r2SCAN gives cubic lithium sulphide a density ρ of 1.66 g/cm³, an energy above the convex hull of competing phases of -789 meV atom⁻¹ and a cohesive energy E_c of 3.55 eV atom⁻¹. In the lab, it shows a density of 1.66 g/cm³ and a cohesive energy of 250.8 kcal/mol (antifluorite). r2SCAN predicts that YBe₂Al₂ (P4/nmm) has a density ρ of 3.37 g/cm³, an energy above the convex hull of competing phases of 94 meV atom⁻¹, a cohesive energy E_c of 4.07 eV atom⁻¹ and a density of states at the Fermi level of 0.27 per eV per atom. r2SCAN+rVV10 predicts that Ba₂HgCd₂Bi₃ (Cmcm) has a density ρ of 8.41 g/cm³, an energy above the convex hull of competing phases of 52 meV atom⁻¹, a cohesive energy E_c of 2.53 eV atom⁻¹ and a density of states at the Fermi level of 0.28 per eV per atom. r2SCAN+rVV10 gives AgTmS₂ (I4₁md) a density ρ of 6.76 g/cm³ and an energy above the convex hull of competing phases of 14 meV atom⁻¹. r2SCAN predicts that BaSrAl₂Si₂ (Pmm2) has a density ρ of 3.50 g/cm³, an energy above the convex hull of competing phases of 9 meV atom⁻¹, a cohesive energy E_c of 3.85 eV atom⁻¹ and a density of states at the Fermi level of 0.45 per eV per atom. r2SCAN+D4 predicts that LiSc(CN2)2 (R-3m) has a density ρ of 2.40 g/cm³. r2SCAN predicts that Cs₂SrGeO₄ (P2₁/m) has a density ρ of 4.86 g/cm³, an energy above the convex hull of competing phases of -20 meV atom⁻¹ and a cohesive energy E_c of 4.51 eV atom⁻¹. r2SCAN gives CaWAs₂ (P6₃/mmc) a density ρ of 7.70 g/cm³, an energy above the convex hull of competing phases of 79 meV atom⁻¹ and a cohesive energy E_c of 4.55 eV atom⁻¹. r2SCAN+rVV10 predicts that CsHgScS₃ (Cmcm) has a density ρ of 5.00 g/cm³, an energy above the convex hull of competing phases of 69 meV atom⁻¹ and a cohesive energy E_c of 3.89 eV atom⁻¹. optB86b-vdW predicts that NaCdSb (Pnma) has a density ρ of 5.31 g/cm³ and an energy above the convex hull of competing phases of 8 meV atom⁻¹. r2SCAN+rVV10 predicts that Rb4Au3Se3Br (P-6m2) has a density ρ of 5.79 g/cm³, an energy above the convex hull of competing phases of 104 meV atom⁻¹ and a cohesive energy E_c of 3.14 eV atom⁻¹. r2SCAN+rVV10 predicts that KLiBe₂F₆ (I4) has a density ρ of 2.12 g/cm³, an energy above the convex hull of competing phases of 29 meV atom⁻¹ and a cohesive energy E_c of 4.95 eV atom⁻¹.